| Compound | Symmetry | Case | Functional | Remark | Result |
|---|---|---|---|---|---|
| β-Ga2O3 | C2/m | interstitial C, net spin 1 μB at charge -1 and 0 μB at charge -2 | DD-r2SCAN | the host also self-traps holes; such values missed their lab check | E_em for hole capture at q = -2 (vertical, if radiative) 3.28 eV |
| InAs (F-43m) with S on 3.12% of the As sites (5.6×10²⁰ cm⁻³) | - | periodic array of neutral dopants, at the undoped r2SCAN+rVV10 lattice, no spin-orbit coupling | LAK on r2SCAN geometries | not checked against measurements | ratio of free-electron concentration to dopant concentration 1 |
| P21/c HfO2 with 6.25% of the cations replaced by Ti | - | epitaxially strained to the (001) plane of the polar phase at 0% biaxial strain, in its own lowest-energy orientation, single Hf30Ti2O64 SQS | r2SCAN+rVV10 | not checked against measurements | pseudocubic lattice parameter, shortest axis 4.999 Å; second-longest pseudocubic lattice parameter 5.222 Å; longest pseudocubic lattice parameter 5.228 Å |
| amorphous oxide with a metal composition of In:Ga:Zn = 4:2:3 | - | In atom (bonded to 4 O; 3.99 Å from the defect) at an O vacancy holding one H (charge -1; as H on metal; the missing O was bonded to 2 In and 1 Ga; nearest metals In at 1.9 Å, In at 2.1 Å, Ga at 2.9 Å, In at 3.1 Å and Ga at 3.2 Å) | DFT (r2SCAN) | such values missed their lab check, which had only other elements; a learned potential made the glass; it may ionize in a larger cell; metals trap two of the electrons, and in HSE06 such forms are almost never as stable as charge +1; includes a lasting rearrangement of the glass | QCC C_Q for In-115 367 MHz; η_Q 0.48 |
| α-cristobalite SiO2(101) with 4.9 F per nm² | - | etch step (*O)SiF3 + CF2(g) → SiF3-CF2-*O (CF2 inserting into the Si-O back bond; once the site has reacted with 2 HF), 1.63 nm² cell | r2SCAN+rVV10 | charges from the smooth valence density | summed Bader partial charge of the atoms supplied by the gas (transition state) -0.11 e; overall Bader (AIM) charge on the atoms of gas-phase origin with the products adsorbed on the surface -0.11 e |
| gas-phase reaction InCl2(NHiPr) → InCl2(NH2) + propene | - | - | ωB97M(2)//PBE0-D3(BJ) | not checked against measurements | one-step enthalpic barrier at 298 K 285.0 kJ/mol |
| gas-phase reaction Ti(NH2)(NMe2)3 → Ti(NH2)(NMe2)2 + NMe2 | - | - | CCSD(T)//PBE0-D3(BJ) | not checked against measurements | bond dissociation enthalpy at 298 K 343.6 kJ/mol |
| ZrO2 (polar orthorhombic, No. 29) doped with Gd on 12.5% of cation sites and F on 6.25% of anion sites | - | zero stress, single Zr28Gd4O60F4 SQS, single domain, axis 1 ∥ long axis, axis 3 ∥ P (fluorite reference) | hybrid DFT (HSE06) | not checked against measurements | piezoelectric coefficient d33 -1.5 pm/V; piezoelectric coefficient d31 -4.3 pm/V; piezoelectric coefficient d32 -1.9 pm/V; piezoelectric coefficient d15 -3.9 pm/V; piezoelectric coefficient d24 7.1 pm/V; substrate-clamped piezoelectric response d33,f along c -3.25 pm/V |
| the gas-phase reaction SiEt4 + H2S → SiEt3(SH) + C2H6 | - | - | r2SCAN-D4//PBE0-D3(BJ) | not checked against measurements; the barrier from the reactants' complex may be much higher | enthalpy of activation, ΔH‡, at T = 298 K for a single step, with separated reactants as the zero of enthalpy 189.3 kJ/mol |
| Si(100)-(2×1), with one Cl on each dimer atom | - | etch step (*Si)2(*SiCl)Si• + IF5(g) → (*Si)2(*SiCl)SiF + IF4(g) (the dangling bond taking F from IF5), 1.18 nm² cell | transition-state theory on HSE06-D3(BJ)//r2SCAN+rVV10 with a CCSD(T) cluster correction | this method missed its lab check on barriers; semilocal DFT tends to lower or remove radicals' barriers | base-10 logarithm of the forward rate per unoccupied site in s⁻¹, from the gas at 1 Torr, 25 °C -3.1; base-10 logarithm of the forward rate per unoccupied site in s⁻¹, from the gas at 1 Torr, 250 °C -0.8; base-10 logarithm of the forward rate per unoccupied site in s⁻¹, from the gas at 1 Torr, 600 °C 0.7; log10 of the rate constant (s⁻¹) from the adsorbed state at 25 °C 4.5; log10 of the rate constant (s⁻¹) from the adsorbed state at 250 °C 8.3; log10 of the rate constant (s⁻¹) from the adsorbed state at 600 °C 10.3 |
| α-GeTe | - | copper at an interstitial site (Cu(i)), chemical potentials referenced to the elemental phases | hybrid DFT (HSE06) | a lower state may be missing; not checked against measurements | defect formation energy with E_F halfway between the VBM and CBM 0.95 eV; favored charge state for the Fermi level at the gap center 1 e; defect formation energy ΔH_D,q (q = +1, E_F = E_V) 0.59 eV |
| Al_Ti in an MIM capacitor (orthorhombic Hf0.5Zr0.5O2 insulator, TiN(111) electrodes) | - | electrode surface layer at interface 1, site coordination 3 N + 1 O + 1 Zr, 6.3×10¹³/cm² | hybrid DFT (HSE06) | one site in one model; includes another atom's leaving its site; the oxide holds a little charge at the Fermi level; run without spin; only its sign was checked against measurements | electron Schottky barrier shift (positive if the effective work function rises) 0.04 eV |